{"compound": "non-crystalline SiO2 of normal mass density from a bond-switching simulation", "system": "reaction Si-O + NH3 → Si-NH2 + H-O of one molecule with one Si-O bond, for the bond with the lowest-lying transition state identified", "method": "r2SCAN on r2SCAN+rVV10 geometries", "remark": "barely checked against measurements; the glass is a bond-switching model; probably about 0.2 eV too low, to judge by coupled cluster on molecules", "reaction barrier measured from the molecule's most stable state beside the bond [eV]": 1.05}